Q: What does PBE0-D3(BJ)/SMD//B3LYP-D4 give for the aqueous cleavage of the Si-O bond of Si(OSiH3)F2-OSiH3 (a cluster model of SiO2) by water (helped by NH4⁺) (extra explicit waters: 3, etchant: 1 M, mechanism: associative) (remark: this method missed its lab check)?
A: The ΔG of adduct intermediate IM4 with respect to the separate reactants at 25 °C is 54.0 kJ/mol, the G(TS4) − G(separated reactants) for Si-O cleavage at 25 °C is 58.3 kJ/mol and the Gibbs free energy of the product complex relative to the separated reactants at 25 °C is 35.2 kJ/mol.

Task: estimate the PBE0-D3(BJ)/SMD//B3LYP-D4 result for aqueous-phase Si–N bond breaking by HF in silicon nitride modeled by the Si(NH₂)₂F-NHSiH₃ cluster (extra explicit waters: 2, etchant: 1 M, mechanism: associative) (remark: this method missed its lab check).
Answer: ΔG of adduct intermediate IM4 with respect to the separate reactants at 25 °C -39.4 kJ/mol and Gibbs free energy of the product complex relative to the separated reactants at 25 °C -97.7 kJ/mol